Calculated properties

[optB88-vdW//rev-vdW-DF2] the reaction AlH(N(CH3)2)2* → Al(N(CH3)2)2* + H* on Al/Ru-terminated RuAl(110) (remark: the same calculation in rev-vdW-DF2 missed its lab check; the top lies below the separated reactants or products): transition-state energy relative to the adsorbed reactant = 0.16 eV, transition-state energy referenced to the vapor-phase reactant = -3.24 eV
[PBEsol on HSE06 geometries] wurtzite gallium mononitride, substitutional In on the Ga site complexed with a Ga-site vacancy, charge 0, spin 3/2, about Cs symmetry, nucleus: Ga with 4 N at 1.93 to 1.94 Å, 3.91 Å from the atom with the most spin, mean of 2 alike (remark: the isotropic part lacks core polarization): gallium-69 contact hyperfine constant = -27.1 MHz, anisotropic part (A∥ − a_iso)/2 of the ⁶⁹Ga hyperfine interaction = 1.26 MHz
[PBEsol ΔSCF on HSE06 geometries] SiO2-covered Si(110), Si atom (bonded to 1 O at 1.66 Å and 3 Si at 2.34 to 2.40 Å; 5.3 Å from the defect's centre; 0.7 Å into the Si from the interface) at interstitial H (charge +1; 0.1 Å into the amorphous SiO2 from the interface) in a stack (remark: atoms' shifts narrowly missed their lab check; one small model of the interface; the frozen core made Si's shifts 12% too large in test molecules): Si 2p core-level shift relative to the same atom in the defect-free structure = 0.20 eV, initial-state Si 2p binding energy shift relative to the same atom in the defect-free structure = 0.22 eV, core-hole screening contribution to the Si 2p shift with respect to the same atom in the absence of the defect = -0.02 eV
[DLPNO-CCSD(T)/CBS//B3LYP-D4 plus ωB97M-V/SMD solvation] Si-Si scission by F⁻(aq) (Si model cluster: Si(SiH3)(OH)2-SiH3), with 2 extra explicit water molecules and 1 M etchant, via an associative route (remark: this method missed its lab check; the change with temperature is unreliable): lg(k/s⁻¹) per bond from Eyring theory at 80 °C and c(etchant) = 1 mol/L = 6.1
[HISS + transition-state theory with r²SCAN prefactors] an O vacancy holding two H in amorphous In-Ga oxide (In:Ga = 1:2), mean over sites (remark: a learned potential made the glass; not checked against measurements; only 4 of 8 sites gave a value; a larger cell would probably lower r2SCAN's barrier at some sites): log10 of the lowest-barrier hop rate per second, two H on metals → H2, charge 0, 100 °C = -10.6, log10 of the lowest-barrier hop rate per second, two H on metals → H2, charge 0, 250 °C = -3.7, log10 of the lowest-barrier hop rate per second, two H on metals → H2, charge 0, 400 °C = 0.2
[DLPNO-CCSD(T)/CBS//B3LYP-D4 plus ωB97M-V/SMD solvation] Al–P bond cleavage in Al(OH)2(H2O)-PH2 (a cluster model of AlP) by HCl in aqueous solution, explicit solvation by 3 extra waters, 1 molar etchant in preassociated form, bond from metal to entering group formed first (remark: this method missed its lab check; the metal has fewer neighbors than in many solids, so may react far more easily than its film; the metal may hold too few waters; ωB97M-V's barriers on metals are below measured ones): ΔG‡(25 °C, largest rise from reactants or any earlier minimum) = 48.0 kJ mol⁻¹, log10 of the per-bond transition state theory rate in s⁻¹ at 25 °C with 1 M preformed etchant complex = 4.4
[r²SCAN on r²SCAN+rVV10 geometries] OH-terminated m-ZrO2(-111) (4.5 bridging OH nm⁻²), C atom (bonded to H and 2 C, and to Zr of the surface) of intact adsorbed MgCp2, surface coverage 0.75 nm⁻² (remark: partly dissociated, with a bond stretched by over 18%; a bond of the surface opens): ground-state QTAIM charge of C = -0.34 e, final-state Bader charge of C, including the core-hole charge = -1.31 e, number of electrons gained by the adsorbate on core-hole formation from Bader analysis, which overestimates the charge transfer = 0.18
[PBEsol ΔSCF on r²SCAN+rVV10 geometries] α-cristobalite SiO2(101) with 2.4 OSiMe3 and 2.4 OH per nm², N atom (in a molecule with no bond to the surface; bonded to 3 H; accepting an H bond from O, donating an H bond to O) of intact adsorbed NH3, coverage 0.61 per nm² (remark: its lab check passed, but had no case like this; one of several forms of this termination): BE(N 1s) relative to E_vac of the surface prior to adsorption (single-line experimental calibration) = 404.39 eV
[r2SCAN] a-Ga-Zn-O (cation ratio Ga:Zn = 2:1), Ga atom (bonded to 4 O; 2.83 Å from the defect) at an O vacancy (charge +2; the missing O was bonded to 2 Ga and 1 Zn; nearest metals Zn at 1.9 Å, Ga at 2.5 Å, Ga at 2.8 Å, Ga at 2.8 Å and Ga at 3.2 Å) (remark: not checked against measurements; a learned potential made the glass; without the cell's charged background, about 0.2 eV higher per unit of positive charge; with the core hole its sign may differ): Ga 1s binding energy shift in the initial-state approximation, relative to the Ga mean in the pristine film = 0.29 eV, Ga 1s binding energy shift in the initial-state approximation, relative to the same atom without the defect = 0.10 eV
[rev-vdW-DF2] CHCHCCC* fragmentation step giving C2H2* + CCC* on a CoSi2(110) slab with an Co/Si mixed termination (remark: a much lower path may exist): stretched C–C distance of the dissociating bond in the transition state = 2.19 Å, absolute value of the transition-state imaginary frequency, frozen slab = 261 1/cm, Bader charge on the adsorbate in the transition state (net) = -2.79 e, ZPE correction to the forward barrier = -0.11 eV
[r2SCAN] amorphous oxide with a metal composition of In:Ga:Zn = 1:3:2, In atom (neighbours O at 2.09, 2.09, 2.14, 2.18 and 2.21 Å; nearest metal Ga at 3.25 Å; 2.48 Å from the defect) at interstitial H (charge +1; as a hydroxyl; nearest metals Zn at 2.4 Å, In at 2.5 Å, Zn at 2.6 Å, Ga at 2.8 Å and Zn at 3.5 Å) (remark: such values missed their lab check, which had only other elements; a learned potential made the glass): quadrupole coupling constant C_Q of ¹¹⁵In = 227 MHz, asymmetry parameter η of the electric field gradient tensor = 0.08
[transition-state theory with Eckart tunneling on PW6B95-D3(BJ)//ωB97X-D3(BJ)] gas-phase reaction Cu[MeC(NMe)2] + NH2 → Cu(CH3NC(CH3)NCH2) + NH3, Me-amd: N,N'-dimethylacetamidinate (remark: not checked against measurements; in ωB97M-V at 300 °C it's limited by collisions, so only an upper bound; overstated, as the saddle lies below the reactants; the pair may be trapped as a complex): base-10 logarithm of the limiting high-pressure rate constant k∞ in cm³ molecule⁻¹ s⁻¹ at 100 °C = -9.2, base-10 logarithm of the limiting high-pressure rate constant k∞ in cm³ molecule⁻¹ s⁻¹ at 200 °C = -9.2, base-10 logarithm of the limiting high-pressure rate constant k∞ in cm³ molecule⁻¹ s⁻¹ at 300 °C = -9.1, base-10 logarithm of the limiting high-pressure rate constant k∞ in cm³ molecule⁻¹ s⁻¹ at 400 °C = -9.1
[ωB97M-V//ωB97X-D3(BJ)] gas-phase dissociation NbF4(NEtMe)⁺ → NbF3(NEtMe)⁺ + F (remark: not checked against measurements; the ion is at best metastable): dissociation energy at 0 K = 3.37 eV
[PBEsol on rescaled r²SCAN geometries] Ta2N [P-31m], interstitial B, most stable site, B taken from B2H6 with release of H2 (remark: not checked against measurements; the lowest interstitial has a host atom off its site, which may take a high barrier to reach; in the undisturbed crystal it would dissolve less, bind to vacancies more strongly and perhaps move faster): E_sol (no ZPE) = 0.25 eV, ΔE_sol (with r2SCAN ZPE correction) = -0.04 eV
[HSE06-D3(BJ)//r²SCAN+rVV10 with a ωB97M-V cluster correction] Si0.5Ge0.5(100)-(2×1), with one Cl on each dimer atom, etch step (*Ge)GeCl3 → *GeCl + GeCl2(g) (GeCl2 leaving; once the site has reacted with 2 HCl), at the Ge that starts bonded to Cl at 2.15, Cl at 2.15, Cl at 2.16 and Ge at 2.49 Å, whose 2.15 Å bond breaks, whose 2.49 Å bond breaks, 1.22 nm² cell (remark: r2SCAN+rVV10 missed its lab check on barriers; includes the strain of a crowded layer; may include the relief of strain in an etched pit; one random arrangement of the alloy): Ea,rev (from adsorbed products) = 1.08 eV
[optB88-vdW//rev-vdW-DF2] reaction Al(CH3)3* → Al(CH3)2* + CH3* on Al/Ni-terminated NiAl(110) precovered with 2.4 dmap per nm², 1.64 nm² cell, dmap: 1-dimethylamino-2-propoxide (remark: this method puts whole depositions too far uphill; the layer rearranges into a higher form than its reference, and a lower one may exist; the layer rearranges into a lower form than its reference; the layer has a lower arrangement that the search missed): reaction energy at infinite separation of the adsorbed species = -0.18 eV
[HSE06 on r²SCAN geometries] amorphous In-Zn oxide (In:Zn = 5:1), H atom (of a hydroxyl; nearest O at 0.969 and 2.11 Å; its O has Zn at 2.04 Å (which has 4 O), In at 2.25 Å (6 O), In at 2.37 Å (6 O)) at interstitial H (charge +1; as a hydroxyl; nearest metals Zn at 2.3 Å, Zn at 2.3 Å, In at 2.5 Å, In at 2.6 Å and In at 2.7 Å) (remark: such values missed their lab check, which had only other elements; a learned potential made the glass): ²H NMR quadrupolar coupling parameter C_Q = 0.291 MHz, asymmetry parameter η of the electric field gradient tensor = 0.05
[ωB97M-V/SMD//B3LYP-D4 with no outer waters] [Au(CH2N5)(OH)]- (solvent: water), linear, singlet, ligand bound by 1 ring N; ligand, in any protonation state: 5-aminotetrazolate: energy of the highest occupied molecular orbital = -8.681 eV, energy of the lowest unoccupied molecular orbital (which may be diffuse) = 1.184 eV, solvation free energy (continuum model) = -254.5 kJ mol⁻¹, dipole moment relative to the centre of mass = 7.39 D
[DD-PBE0 on HSE06 geometries] rocksalt magnesium monoxide, substitutional Li on the Mg site complexed with substitutional N on the O site, charge 0, spin 1, approx. C2v (remark: such values missed their lab check; not corrected for spin contamination; values under 150 MHz may be the supercell's): electron spin dipole-dipole part of the fine-structure parameter D = 42420 MHz, absolute value of the rhombic ZFS parameter E (spin-spin part) = 132 MHz
[r²SCAN+rVV10] single W atom adsorbed at the B step edge (triangular microfacet) of Re(0001) (remark: this method missed its lab check on barriers): terrace migration energy for hopping, upper terrace = 0.376 eV, edge-diffusion activation barrier at the lower step edge (hop mechanism) = 0.465 eV, descent saddle-point energy for the hop mechanism, relative to the upper-edge adsorption site = 1.671 eV, Ehrlich–Schwoebel barrier for hopping (step-descent saddle energy minus terrace saddle energy) = 1.300 eV, push-out barrier for step descent, from the upper edge = 0.884 eV, EES (exchange), descent saddle relative to terrace saddle = 0.512 eV
[r2SCAN] monoclinic gallia, substitutional C on the O site complexed with substitutional N on the O site, charge +1, at a 3-fold site of O, C1 symmetry, atom: the defect's N, with 1 C and 2 Ga as neighbours: largest principal self-force constant with all other atoms frozen = 54.4 eV/Å², self-force constant along the middle principal axis with the rest of the lattice frozen = 23.3 eV/Å², on-site force constant along the softest direction (all other atoms fixed) = 8.76 eV/Å²
[PBEsol ΔSCF on r²SCAN+rVV10 geometries] bare a-Al2O3 surface, surface O atom (bonded to 2 Al, and to Ga of the adsorbate; level with the adsorbate-free surface's top heavy atom) beside intact adsorbed GaMe3, surface coverage 0.90 nm⁻² (remark: its lab check passed, but had no case like this; one small patch, and a learned potential made the glass; partly dissociated, with a bond stretched by over 18%; at best metastable, as a reacted form is lower): BE(O 1s) relative to E_vac of the surface prior to adsorption (single-line experimental calibration) = 536.55 eV, O 1s binding energy shift relative to the substrate peak = -0.34 eV
[DD-r²SCAN] HfZrO4 [Pc], Al on Zr's site next to Si on Hf's site, an ordered alloy, in its lowest form at each charge (remark: not checked against measurements): lowest principal value of the elastic dipole tensor for q = -1, EF = E_VBM (positive = expansive) = -21.4 eV, intermediate principal value of the elastic dipole tensor (positive = expansive) for charge state -1, Fermi level at the VBM = -7.0 eV, largest eigenvalue of the defect force-dipole tensor at charge -1, with the Fermi level at the valence band edge (positive when the defect expands the lattice) = 0.0 eV
[PBEsol ΔSCF on r²SCAN+rVV10 geometries] amino-functionalized (001) facet of monoclinic-phase HfO2, carrying 3.8 NH2 bridges and 3.8 OH bridges per nm², O atom (bonded to N of the surface) of reacted O3 (split into HO2 (with H from the slab, on Hf) and H2NO (with NH2 from the slab, with no bond to the surface)), surface coverage 0.95 nm⁻² (remark: its lab check passed, but had no case like this; the surface is metastable, as it has a lower form; other products may be lower; less sure, as electrons probably drifted into a level that the hole pulls down): BE(O 1s) relative to E_vac of the surface prior to adsorption (single-line experimental calibration) = 537.18 eV, O 1s binding energy shift relative to the substrate peak = 2.37 eV
[r²SCAN+rVV10] layered hexagonal (held flat) GaN with Gd on 33.3% of the cation sites, clamped to the wurtzite phase's (0001) plane at +3% biaxial strain, one quasi-random Ga32Gd16N48 cell (remark: not checked against measurements): energy difference from the wurtzite film, E − E_film(wurtzite) = 250.3 meV per formula unit
[binary-encounter-Bethe (BEB) theory on G0W0 levels//ωB97X-D3(BJ)] gaseous GeCl3(OMe), name: trichloro(methoxy)germane (remark: not checked against measurements): electron-impact TICS at 12 eV = 0.0296 Å², electron-impact TICS at 15 eV = 1.77 Å², electron-impact TICS at 20 eV = 5.79 Å², electron-impact TICS at 30 eV = 11.5 Å², electron-impact TICS at 50 eV = 16.2 Å², electron-impact TICS at 70 eV = 17.2 Å²
[r2SCAN] copper [Fm-3m], ordered alloy with iridium at a site fraction x = 1/16 on the copper sublattice, neutral Im-3m Cu15Ir cell, [110] uniaxial tensile loading, all other stresses relaxed to zero: spacing of the Cu-Cu neighbours stretched most by the load at 0% strain in tension = 2.518 Å, spacing of the Cu-Cu neighbours stretched most by the load at 1% strain in tension = 2.550 Å, spacing of the Cu-Cu neighbours stretched most by the load at 2.5% strain in tension = 2.599 Å, spacing of the Cu-Cu neighbours stretched most by the load at 5% strain in tension = 2.683 Å, spacing of the Cu-Cu neighbours stretched most by the load at 6.2% strain in tension = 2.725 Å, spacing of the Cu-Cu neighbours stretched most by the load at 7.5% strain in tension = 2.767 Å
[PBE0-D3(BJ) on r²SCAN+rVV10 geometries] a-SiC:H (42 at.% H, Si40C44H60), reaction Si-Si + CH3OH → Si-OCH3 + H-Si of one molecule with one Si-Si bond, d(Si–Si) = 2.39 Å, site selected for a low-lying TS, attacked Si (2 C + 2 Si), leaving Si (1 H + 2 C + 1 Si, at 98°, 116° and 116° to the bond) (remark: not checked against measurements; the glass is a bond-switching model): energy of the pre-reaction complex relative to the gas-phase molecule and the bare glass = 0.11 eV
[r2SCAN] scandium-doped tetragonal ZrO2 (space group P42/nmc) with Sc on 12.5% of its cation sites and compensating vacancies on 3.12% of its O sites, film constrained in plane to the (001) net of the polar phase, biaxially strained by +2%, own lowest-energy orientation, alloy modeled by one Zr28Sc4O62 SQS (remark: not checked against measurements; the tetragonal cell is distorted, and is tetragonal only on average): mean high-frequency relative permittivity = 4.71
[ωB97M-V//ωB97X-D3(BJ)] reactant-complex minimum on the gas-phase potential energy surface for the protolysis ZrCl4 + HN(CH3)2 → Zr(N(CH3)2)Cl3 + HCl, spin multiplicity 1 (remark: not checked against measurements): 298 K enthalpy referenced to the isolated reactants = -108.7 kJ mol⁻¹
[RPBE//rev-vdW-DF2] loss of one H atom from adsorbed CH3CH2I to the Ru(0001) surface, leaving CH3CHI* and H*, at a fluorine precoverage of 11.8 atoms per nm², surface cell area 1.02 nm² (remark: not checked against measurements): reaction energy at infinite separation of the adsorbed species = 2.20 eV
[HSE06] 2H-aluminium nitride, substitutional Si on the Al site complexed with a N-site vacancy, total magnetic moment 1 μB for q = +1 and 0 μB for q = 0 (remark: such values missed their lab check): emission FWHM at 0 K for electron capture in charge state +1 = 0.49 eV, full width at half maximum of the emission band at 0 K for hole capture at charge 0 = 0.53 eV